Computed values

We ran a mean-field microkinetic model on r²SCAN+rVV10//rev-vdW-DF2 (worse than guessing on published processes) on ABC-type thermal ALD of Ir on Ir(111) (A = Ir(MeCp)(chd), B = O2, C = NH3) (doses: 10 Pa for 2 s then 100 Pa for 10 s then 100 Pa for 10 s, with 5 s purges, chd: 1,3-cyclohexadiene) (remark: this model missed its lab check; the model has no sink for the precursor's carbon, so any that stays limits growth; no growth of Ir, with solid C favoured; that may be false, as this functional puts deposition too far uphill; not yet steady) and found that its net areal density of Ir atoms added per cycle at 100 °C is 0.098 atoms/nm².